Simulation summary

Ca solute atom at the [1-10]-axis Σ3 symmetric tilt CSL boundary on the (111) plane of bcc Mo, one solute atom per 0.69 nm²
functional: r²SCAN
remark: only its sign was checked against measurements
Rice-Wang change in the work of separation per solute atom (negative if embrittling) (solute at its most stable site on either fracture surface): -3.25 eV
change in the work of separation per area (solute at its most stable site on either fracture surface): -0.76 J/m²

Ti substituting for Ni at the coincidence interface of Si-terminated NiSi2(111) with O-terminated α-quartz SiO2(0001), one solute atom per 0.88 nm², matched at 7:4 surface cells, rotated by 19.1°, SiO2 strained by 2.4% and 2.4%
functional: r²SCAN
remark: this method missed its lab check; an idealized interface, with no sites tried inside the SiO2; the partner has distorted; the two sides sheared, so it depends on the coverage; the conductor would break within itself first; the bare oxygen-rich face may have a lower form
Rice-Wang change in the work of separation per solute atom (negative if embrittling) (solute on the NiSi2 fracture surface): -1.20 eV
change in the work of separation per area (solute on the NiSi2 fracture surface): -0.22 J/m²

Zr at the Σ5 symmetric tilt grain boundary on the (310) plane with [001] tilt axis in fcc Rh, one solute atom per 0.91 nm²
functional: r²SCAN
remark: only its sign was checked against measurements
Rice-Wang change in the work of separation per solute atom (negative if embrittling) (solute at its most stable site on either fracture surface): 0.40 eV
change in the work of separation per area (solute at its most stable site on either fracture surface): 0.07 J/m²

Al substituting for Mo at the coincidence interface of tetragonal MoSi2(110) with β-Si3N4(0001), one solute atom per 0.53 nm², matched at 3:1 surface cells, rotated by 29.9°, Si3N4 strained by 3.1% and 2.8%
functional: PBEsol
remark: the same calculation in r2SCAN missed its lab check; an idealized interface, with no sites tried inside the Si3N4; the fracture surfaces are metastable
Rice-Wang change in the work of separation per solute atom (negative if embrittling) (solute on the MoSi2 fracture surface): -0.08 eV

substitutional Mn on a Si site at the C54 TiSi2(001)/bilayer graphene coincidence interface, one solute atom per 0.59 nm², matched at 1:4 surface cells, rotated by 0.1°, graphene strained by -2.8% and -3.4%, with a the shortest axis and c the longest
functional: rev-vdW-DF2
remark: the same calculation in r2SCAN missed its lab check; an idealized interface, with no sites tried inside the graphene; the fracture surfaces are metastable
Rice-Wang change in the work of separation per solute atom (negative if embrittling) (solute on the TiSi2 fracture surface): 0.21 eV

N at the coincidence interface of Cu(111) with Mo(110), one solute atom per 1.11 nm², matched at 10:8 surface cells, rotated by 5.3°, Mo strained by 0.3% and -1.7%
functional: PBEsol
remark: the same calculation in r2SCAN missed its lab check; an idealized interface, with no sites tried inside the Mo; the conductor would break within itself first
Rice-Wang change in the work of separation per solute atom (negative if embrittling) (solute on the Cu fracture surface): 1.67 eV

P segregated to the coincidence interface between Cu(001) and TiN(001), one solute atom per 0.83 nm², matched at 13:9 surface cells, rotated by 33.7°, TiN strained by 1.5% and 1.5%
functional: r²SCAN
remark: this method missed its lab check; an idealized interface, with no sites tried inside the TiN
Rice-Wang change in the work of separation per solute atom (negative if embrittling) (solute on the Cu fracture surface): -0.92 eV
change in the work of separation per area (solute on the Cu fracture surface): -0.18 J/m²

Zn substituting for Ni at the (011) twin boundary in MnP-type NiSi, one solute atom per 0.66 nm²
functional: RPBE
remark: not checked against measurements
Rice-Wang change in the work of separation per solute atom (negative if embrittling) (solute left where the cleavage finds it): -0.46 eV

Al segregated to the coincidence interface between Ir(111) and TiN(001), one solute atom per 1.02 nm², matched at 16:11 surface cells, rotated by 4.3°, TiN strained by 3.6% and 0.3%
functional: r²SCAN
remark: this method missed its lab check; an idealized interface, with no sites tried inside the TiN
Rice-Wang change in the work of separation per solute atom (negative if embrittling) (solute on the Ir fracture surface): -0.29 eV
change in the work of separation per area (solute on the Ir fracture surface): -0.05 J/m²

interstitial C at the coincidence interface of Si-terminated CoSi2(111) with Ti(0001), one solute atom per 0.86 nm², matched at 7:12 surface cells, rotated by 10.9°, Ti strained by -2.2% and -2.2%
functional: RPBE
remark: the same calculation in r2SCAN missed its lab check; an idealized interface, with no sites tried inside the Ti; the partner has distorted; it's nearly two separate defects in one place; the fracture surfaces are metastable; the interface was relaxed in a higher electronic state; the conductor would break within itself first
Rice-Wang change in the work of separation per solute atom (negative if embrittling) (solute on the CoSi2 fracture surface): 3.13 eV

F at the coincidence interface of Cu(111) with cubic (3C) SiC(111) terminated by Si, one solute atom per 0.72 nm², matched at 13:9 surface cells, rotated by 13.9°, SiC strained by -1.4% and -1.4%
functional: RPBE
remark: the same calculation in r2SCAN missed its lab check; an idealized interface, with no sites tried inside the SiC; the conductor would break within itself first
Rice-Wang change in the work of separation per solute atom (negative if embrittling) (solute on the Cu fracture surface): 0.03 eV

Zn substituting for Ti at the (131) twin boundary in C54 TiSi2, one solute atom per 0.73 nm², with a the shortest axis and c the longest
functional: RPBE
remark: not checked against measurements
Rice-Wang change in the work of separation per solute atom (negative if embrittling) (solute at its most stable site on either fracture surface): -1.72 eV

Sb at the Mo/β-Si3N4 coincidence phase boundary, (110) plane of Mo against (0001) plane of β-Si3N4, one solute atom per 1.05 nm², matched at 15:2 surface cells, rotated by 19.5°, Si3N4 strained by 3.6% and 1.5%
functional: PBEsol
remark: the same calculation in r2SCAN missed its lab check; an idealized interface, with no sites tried inside the Si3N4; the fracture surfaces are metastable
Rice-Wang change in the work of separation per solute atom (negative if embrittling) (solute on the Mo fracture surface): -1.42 eV

Sn solute atom at the [1-10]-axis Σ3 symmetric tilt CSL boundary on the (112) plane of bcc W, one solute atom per 0.74 nm²
functional: PBEsol
remark: only its sign in r2SCAN was checked against measurements
Rice-Wang change in the work of separation per solute atom (negative if embrittling) (solute at its most stable site on either fracture surface): -3.01 eV

W substituting for Sc at the coincidence interface of Al3Sc(111) with N-terminated TiN(111), one solute atom per 0.87 nm², matched at 1:4 surface cells, rotated by 0°, TiN strained by -3.4% and -3.4%
functional: PBEsol
remark: the same calculation in r2SCAN missed its lab check; an idealized interface, with no sites tried inside the TiN; the conductor would break within itself first
Rice-Wang change in the work of separation per solute atom (negative if embrittling) (solute on the Al3Sc fracture surface): -0.74 eV

Pnma NiSi(010) ∥ TaN(0001) (WC-type, Ta-terminated) coincidence interface with C on an Si site, one solute atom per 1.42 nm², matched at 5:19 surface cells, rotated by 7.4°, TaN strained by 3.5% and -3%
functional: PBEsol
remark: the same calculation in r2SCAN missed its lab check; an idealized interface, with no sites tried inside the TaN; the conductor would break within itself first
Rice-Wang change in the work of separation per solute atom (negative if embrittling) (solute on the TaN fracture surface): -0.39 eV

Ni substituting for Cu at the (112)[1-10] symmetric tilt grain boundary in θ-CuAl2, one solute atom per 0.83 nm²
functional: PBEsol
remark: not checked against measurements; the fracture surfaces are metastable
Rice-Wang change in the work of separation per solute atom (negative if embrittling) (solute at its most stable site on either fracture surface): 0.39 eV

W substituting for Ti at the coincidence interface of C54 TiSi2(001) with bcc Ta(110), one solute atom per 1.18 nm², matched at 6:15 surface cells, rotated by 10.7°, Ta strained by 1.6% and 0.2%, with a the shortest axis and c the longest
functional: r²SCAN
remark: this method missed its lab check; an idealized interface, with no sites tried inside the Ta; the conductor would break within itself first
Rice-Wang change in the work of separation per solute atom (negative if embrittling) (solute on the Ta fracture surface): 2.90 eV
change in the work of separation per area (solute on the Ta fracture surface): 0.39 J/m²

V at the Σ5 (310)[001] symmetric tilt grain boundary in fcc Cu, one solute atom per 0.81 nm²
functional: PBEsol
remark: only its sign in r2SCAN was checked against measurements
Rice-Wang change in the work of separation per solute atom (negative if embrittling) (solute at its most stable site on either fracture surface): 0.31 eV

Si at the coincidence boundary between Cu (111) and hexagonal wurtzite AlN (0001) terminated by Al, one solute atom per 0.72 nm², matched at 13:9 surface cells, rotated by 13.9°, AlN strained by -2.2% and -2.2%
functional: RPBE
remark: the same calculation in r2SCAN missed its lab check; an idealized interface, with no sites tried inside the AlN; the conductor would break within itself first
Rice-Wang change in the work of separation per solute atom (negative if embrittling) (solute on the Cu fracture surface): -0.04 eV

Ni in hcp Ru at the symmetric tilt grain boundary with boundary plane (11-23) and rotation axis [1-100], one solute atom per 0.83 nm²
functional: r²SCAN
remark: only its sign was checked against measurements; the host has moments that may be an artifact
Rice-Wang change in the work of separation per solute atom (negative if embrittling) (solute at its most stable site on either fracture surface): -0.50 eV
change in the work of separation per area (solute at its most stable site on either fracture surface): -0.10 J/m²

Mn substituting for Cu at the coincidence interface of Al-terminated θ-CuAl2(001) with Ti(0001), one solute atom per 1.08 nm², matched at 3:15 surface cells, rotated by 15°, Ti strained by 0.1% and -3.6%
functional: RPBE
remark: the same calculation in r2SCAN missed its lab check; an idealized interface, with no sites tried inside the Ti; the partner has distorted; the interface was relaxed in a higher electronic state; the conductor would break within itself first; the fracture surfaces are metastable
Rice-Wang change in the work of separation per solute atom (negative if embrittling) (solute on the Ti fracture surface): 1.03 eV

Ge at the coincidence interface of Ru(0001) with β-Si3N4(0001), one solute atom per 1.58 nm², matched at 25:3 surface cells, rotated by 30°, Si3N4 strained by 2.6% and 2.6%
functional: PBEsol
remark: the same calculation in r2SCAN missed its lab check; an idealized interface, with no sites tried inside the Si3N4; the fracture surfaces are metastable
Rice-Wang change in the work of separation per solute atom (negative if embrittling) (solute on the Ru fracture surface): -0.46 eV

Mg substituting for Co at the coincidence interface of Si-terminated CoSi2(111) with Ta-terminated WC-type TaN(0001), one solute atom per 0.86 nm², matched at 7:12 surface cells, rotated by 10.9°, TaN strained by -2.2% and -2.2%
functional: PBEsol
remark: the same calculation in r2SCAN missed its lab check; an idealized interface, with no sites tried inside the TaN; the conductor would break within itself first
Rice-Wang change in the work of separation per solute atom (negative if embrittling) (solute on the TaN fracture surface): -1.01 eV

interstitial F at the coincidence interface of tetragonal MoSi2(110) with TiN(001), one solute atom per 1.06 nm², matched at 6:12 surface cells, rotated by 1.7°, TiN strained by 2.7% and -3.8%
functional: r²SCAN
remark: this method missed its lab check; an idealized interface, with no sites tried inside the TiN
Rice-Wang change in the work of separation per solute atom (negative if embrittling) (solute on the TiN fracture surface): -2.88 eV
change in the work of separation per area (solute on the TiN fracture surface): -0.43 J/m²

Ta_Si at the (112)[1-10] symmetric tilt grain boundary in C11b WSi2, one solute atom per 0.82 nm²
functional: r²SCAN
remark: not checked against measurements
Rice-Wang change in the work of separation per solute atom (negative if embrittling) (solute left where the cleavage finds it): 0.52 eV
change in the work of separation per area (solute left where the cleavage finds it): 0.10 J/m²
free-surface segregation energy from a substitutional site in bulk WSi2 (negative if bound) (solute left where the cleavage finds it): -1.87 eV

H in the symmetric tilt Σ3(111)/[1-10] GB of fcc Al, one solute atom per 0.83 nm²
functional: r²SCAN
remark: only its sign was checked against measurements
Rice-Wang change in the work of separation per solute atom (negative if embrittling) (solute at its most stable site on either fracture surface): -0.56 eV
change in the work of separation per area (solute at its most stable site on either fracture surface): -0.11 J/m²

W segregated to the coincidence interface between Rh(111) and TiN(001), one solute atom per 1.00 nm², matched at 16:11 surface cells, rotated by 4.3°, TiN strained by 2.4% and -0.8%
functional: RPBE
remark: the same calculation in r2SCAN missed its lab check; an idealized interface, with no sites tried inside the TiN
Rice-Wang change in the work of separation per solute atom (negative if embrittling) (solute on the TiN fracture surface): 6.22 eV

indium at the coincidence-lattice interface of molybdenum (110) with the titanium-terminated (111) face of TiN, one solute atom per 0.98 nm², matched at 14:13 surface cells, rotated by 0.8°, TiN strained by 0.2% and -2.7%
functional: PBEsol
remark: the same calculation in r2SCAN missed its lab check; an idealized interface, with no sites tried inside the TiN
Rice-Wang change in the work of separation per solute atom (negative if embrittling) (solute on the Mo fracture surface): -1.55 eV

Hf at the coincidence interface of Cu(111) with O-terminated α-quartz SiO2(0001), one solute atom per 0.66 nm², matched at 4:1 surface cells, rotated by 0°, SiO2 strained by 2.8% and 2.8%
functional: RPBE
remark: the same calculation in r2SCAN missed its lab check; an idealized interface, with no sites tried inside the SiO2; may depend strongly on the coverage; the conductor would break within itself first; the bare oxygen-rich face may have a lower form
Rice-Wang change in the work of separation per solute atom (negative if embrittling) (solute on the Cu fracture surface): 3.28 eV